Computed values

When the (001) surface of Na4SnSe4 [P-421c] (14.5 Å film) is calculated with WC, the electron affinity is 4.1 eV.

When a 2D sheet of MnC2O6 [R-3] (1L) is calculated with HSE06, the electron affinity is 5.7 eV.

We ran r2SCAN+rVV10 on a 2D sheet of ScTeI [Pmmn] (3-layer-thick film) and found that its electron affinity is 4.4 eV.

We ran SG4 on the (100) surface of Ba2HgSbBi [Cmc21] (4.9 Å film) and found that its electron affinity is 1.6 eV.

When a sheet of In3GaSe3S [Pmc21] (1 layer) is calculated with r2SCAN+D4 (remark: doubtful), the electron affinity is 4.2 eV.

We ran r2SCAN+D4 on the CdHg4SSe4(010) surface [Imm2] (film thickness 6.5 Å) and found that its electron affinity is 4.6 eV.

When the In5N2As2Sb(010) surface [Cm] (film thickness 4.0 Å) is calculated with PBEsol, the electron affinity is 3.7 eV.

When the (110) surface of Cs2RbFeF6 [Fm-3m] (6.5 Å film) is calculated with r2SCAN+rVV10, the electron affinity is 2.8 eV.

When a (001)-oriented surface of RbSnCl3 (rubidium tin chloride) [P21/m] (film thickness 7.8 Å) is calculated with OFR2, the electron affinity is 1.7 eV.

When the (010) surface of InAl2Sb3 [Cc] (13.3 Å film) is calculated with HSE06, the electron affinity is 3.8 eV.

We ran HSE06 on a 2D sheet of Co2TeO3Cl2 [P21/m] (2-layer-thick film) and found that its electron affinity is 4.8 eV.

When the (010) surface of Pb5S3Te2 [R-3m] (8.7 Å film) is calculated with LDA, the electron affinity is 3.9 eV.